Simulation summary

formula & symmetry & method & absolute value of the nuclear quadrupole coupling constant of zirconium [MHz] & highest ν$_{NQR}$(Zr) [MHz] & V$_{zz}$ at the Sn nucleus [×10²¹ V/m²] & EFG asymmetry (Sn) & V$_{zz}$ at the N nucleus [×10²¹ V/m²] & EFG asymmetry (N) \\
\hline
Sc$_2$ZrSnN & P4/mmm, tetragonal & DFT-r2SCAN & 72.7 & 21.8 & 1.87 & 0.00 & -0.07 & 0.00 \\